DFT results

Formula; Symmetry; Method; Result
RuIr2Cu; P4/mmm; r2SCAN meta-GGA; "Ru 4d partial density of states at the Fermi level per eV per Ru atom 0.93; Ir 5d partial density of states at the Fermi level per eV per Ir atom 0.91; Cu 3d partial density of states at the Fermi level per eV per Cu atom 0.27"
Ti4Ru3Pt; Pmmm; r2SCAN meta-GGA; calculated band gap including spin-orbit coupling 0.00 eV
SrNi9Zn4; I4/mcm; r2SCAN meta-GGA; "absolute value of the nuclear quadrupole coupling constant of zinc 11.0 MHz; highest Zn NQR frequency 3.25 MHz"
(NH3OH)C3H2O2N9; P1; r2SCAN+rVV10 shifted to the HSE06 gap; "calculated offset of the absorption onset above the band gap 0.32 eV; lowest photon energy with direct absorption coefficient α_dir ≥ 10 μm⁻¹ 2.51 eV; direct absorption coefficient at 589 nm 0.00 per μm; ideal solar cell efficiency η (thickness L = 0.5 μm, direct absorption) 9.0 %"
Rb2DyErSe4; P2/m; r2SCAN+rVV10; "electron effective mass along b 0.46 m0; electron effective mass along a direction 3° from [100] 0.47 m0; electron effective mass me* at 3° from the (001) normal 0.68 m0"
La2MgZn3; P-3m1; r2SCAN meta-GGA; "number of electrons in occupied 5d states per La atom 3.1; mean energy of the filled lanthanum 5d states measured from the Fermi level -1.73 eV; number of electrons in occupied 4f states per La atom 0.2; mean energy of the filled lanthanum 4f states measured from the Fermi level -1.01 eV; number of electrons in occupied 3d states per Zn atom 9.9; mean energy of the filled zinc 3d states measured from the Fermi level -7.27 eV"
CaNi5As3; Cmcm; r2SCAN meta-GGA; V/N 14.5 Å³/atom
CsCuFe2I8; C2/m; r2SCAN+U+rVV10; calculated energy band gap 0.50 eV
PtSn2; Pnnm; r2SCAN meta-GGA; "absorptive part of the interband relative permittivity at 0.5 eV 54; absorptive part of the interband relative permittivity at 0.75 eV 31; absorptive part of the interband relative permittivity at 1 eV 22; absorptive part of the interband relative permittivity at 1.25 eV 16; absorptive part of the interband relative permittivity at 1.5 eV 11; absorptive part of the interband relative permittivity at 2 eV 12"
NH4VO2(HPO4); Pca2_1; r2SCAN+rVV10; "stiffness coefficient c44 19.0 GPa; stiffness coefficient c55 10.9 GPa; stiffness coefficient c66 11.4 GPa"
AgCoRuF6; P-31c; r2SCAN+U; mh (∥ ab) 16 m0
Zr2NiGa3; Cm; r2SCAN meta-GGA; "CIELAB lightness L* 74; a* 0.00; CIE b* -1; C* 1"
HfZrCo2Zn; Imm2; r2SCAN meta-GGA; "stiffness coefficient c11 207 GPa; stiffness coefficient c12 112 GPa; stiffness coefficient c13 123 GPa; stiffness coefficient c22 254 GPa; stiffness coefficient c23 82.6 GPa; stiffness coefficient c33 236 GPa"
Ca6MgGa; I4/mmm; r2SCAN meta-GGA; formation energy from the elements -0.14 eV per atom
Ni3ZnB; Pmma; r2SCAN meta-GGA; "Ni 3d partial density of states at the Fermi level per eV per Ni atom 0.48; Zn 3d partial density of states at the Fermi level per eV per Zn atom 0.011; B 2p partial density of states at the Fermi level per eV per B atom 0.21"
MnAgZn4; P4/mmm; r2SCAN meta-GGA; "Mn 3d partial density of states at the Fermi level per eV per Mn atom 0.72; Ag 4d partial density of states at the Fermi level per eV per Ag atom 0.030; Zn 3d partial density of states at the Fermi level per eV per Zn atom 0.008"